{"formula": "SiHI2 adsorbed on the Ni/Si-terminated (111) surface of NiSi precovered with Ni at 7.8 nm⁻²", "case": "1.16 nm² cell", "xc": "RPBE//rev-vdW-DF2", "remark": "the same calculation in rev-vdW-DF2 missed its lab check on clean surfaces; an adsorbate has partly split; an adsorbed state may be short-lived", "formation energy E_f with respect to gaseous HI, SiH4 and H2 [eV]": -2.82}